First-principles data

Formula	Space group	System	Theory	Remark	Result	experiment
LuU2Zr2C5	R-3m	-	DFT (r2SCAN)	-	magnetic moment 0.00 μB per atom	-
CsTi3Bi2Sb3	P6_3/mmc, #194	(0001) surface plane	r²SCAN+rVV10	-	E_vac − EF 2.47 eV	-
Mn18Al24Pb5	P4/mmm, #123	-	DFT (r2SCAN)	the magnetic order is undecided	maximum atomic magnetic moment μ_max 3.09 Bohr magnetons; μ0M 0.00 T; abs((N_↑ − N_↓)/(N_↑ + N_↓)) at EF 0.0 %; energetic preference for ferromagnetism over the lowest-lying alternative ordering -20 meV per magnetic atom	-
silver-doped ZnTe with a dopant concentration of 10^20.7 cm⁻³, annealed at 500 °C after growth at 1000 °C, an anion share of 1 and a hydrogen partial pressure of 10^−1 bar	-	-	HSE (33% exact exchange) with Kumagai-Oba correction	-	acceptor transition level relative to the VBM 0.0865 eV	-
YCuSb	F-43m, #216	-	DFT (r2SCAN)	-	magnetic moment 0.00 μB per atom	-
monoclinic CuF2	P2_1/c, #14	-	DFT (r2SCAN)	-	ρ 4.90 g/cm³; energy relative to competing phases -197 meV atom⁻¹; atomisation energy per atom 3.72 eV per atom	density 4.85 g/cm³, cohesive energy 3.55 eV per atom (heats of formation)
PaSbO4	C2/c, #15	-	DFT (r2SCAN)	-	ρ 7.02 g/cm³; energy relative to competing phases 33 meV atom⁻¹; atomisation energy per atom 6.18 eV per atom	-
HfO2: polar orthorhombic HfO2 with 2 H added, in charge state +2, structure ab6ae7	-	-	PBEsol	-	net change in energy since the start -0.51 eV	-